Calculated properties

r²SCAN+rVV10 run on hydroxylated hexagonal La2O3(0001), with 10.0 OH per nm², band of the O-H stretch of weakly hydrogen-bonded OH bonded to three La (the higher in wavenumber of 2 such; one mode per cell), 1.2 nm² cell (remark: such values missed their lab check in r2SCAN+rVV10; one of several forms of this termination; rough for a hydrogen-bonded group) finished: anharmonic wavenumber (Morse estimate) = 3588 cm-1
LAK with a full core hole on r²SCAN geometries run on amorphous Ga-Zn oxide (Ga:Zn = 1:5), O atom (neighbours Ga at 1.85 Å (which has 4 O), Zn at 1.95 Å (4 O), Zn at 1.98 Å (4 O), Zn at 2.29 Å (5 O)), defect-free, quenched sample 6, 1 eV broadening, energy scale calibrated to ZnO's measured peak (remark: such values missed their lab check; a learned potential made the glass) finished: onset of the O K-edge absorption (where the cross-section reaches 0.25 Mb) = 532.46 eV, centroid of the O K-edge absorption (over 528 to 548 eV) = 538.43 eV, peak energy of the O K-edge absorption (1st of 3 peaks) = 535.3 eV, peak energy of the O K-edge absorption (2nd of 3 peaks) = 537.6 eV, peak energy of the O K-edge absorption (3rd of 3 peaks) = 542.5 eV
r²SCAN+rVV10//rev-vdW-DF2 run on HI_ad → H_ad + I_ad on WSi2(112) (tetragonal, Si termination, preadsorbed F at 14.5 nm⁻²), surface cell area 1.24 nm² (remark: the same calculation in rev-vdW-DF2 missed its lab check on clean surfaces' barriers; the surface itself rearranges; the layer rearranges into a lower form than its reference; the layer has a lower arrangement that the search missed; counts from the reactant's rearranged layer; the top may be too high, as its layer is in a higher form than the reactant's; may include a further rebuilding of the surface) finished: activation barrier from the adsorbed reactant = 0.46 eV
ωB97M-V/SMD//B3LYP-D4 run on the fourth transition state in the aqueous cleavage of the Zr-O bond of ZrF3-OSi(OH)3 (a cluster model of a silicate of Zr) by HF with H3O⁺, 3 further explicit waters, etchant at 1 mol/L, its parts already together, a path on which the metal first binds the new group; at this point: Zr-O breaks finished: Zr-O Wiberg bond order (bond to the leaving group) = 0.08, intrinsic atomic orbital charge on the central Zr = 1.92 e, intrinsic atomic orbital charge on the leaving O = -0.88 e